Calculated properties

Q: What does DFT (r2SCAN) give for Ta3Pt (Pm-3n)?
A: The ρ is 17.80 g/cc, the cohesive energy of the solid is 7.85 eV per atom and the Fermi-level density of states is 1.23 per eV per atom.

Task: estimate the DFT (r2SCAN) result for Ti₃NbAl₂ intermetallic (I4/mmm, #139).
Answer: net spin moment 0.00 μB per atom

Q: What does r2SCAN+U give for Rb3Co3F14 (C2/m)?
A: The ρ is 3.28 g/cc and the energy above the convex hull of competing phases is 52 meV/atom.

Task: estimate the the free ion's multiplets result for lithium neodymium sulfide (LiNdS₂) (Pm, #6).
Answer: effective magnetic moment of the free f ion at 300 K 3.7 μB

Q: What does hybrid DFT (HSE06) give for CuB₃As₂S₂ (P-4m2, #115)?
A: The calculated minimum vertical gap between the valence and conduction bands is 1.27 eV.

Q: What does DFT-PBE give for K2PdBi2 (Cmcm)?
A: The atomic volume is 34.2 A^3/atom.

Q: What does DFT (r2SCAN) give for manganese iron nickel antimonide (Mn₂FeNiSb₂) (P-4m2, #115)?
A: The atomic volume is 17.6 A^3/atom.

Q: What does r2SCAN+rVV10 give for rubidium niobium sulfide (RbNb₃S₆) (P-62m, #189)?
A: The maximum local magnetic moment is 0.12 μB, the saturation magnetic polarisation Js is 0.03 T and the absolute value of the spin polarization at EF is 30 %.